Computed values

α-cristobalite SiO2(101) with 2.4 OSiMe3 and 2.4 OH per nm², surface O atom (bonded to H and Si, and to In of the adsorbate; 3.4 Å below the adsorbate-free surface's top heavy atom) beside intact adsorbed InCl3, coverage 0.61 per nm²
functional: HSE06 ΔSCF on r2SCAN+rVV10 geometries
remark: its lab check passed, but had no case like this; one of several forms of this termination
E_B(O 1s) (adsorbate-free surface E_vac = 0, calibrated to one experimental line): 539.01 eV
ΔBE(O 1s) vs. the substrate peak: 1.78 eV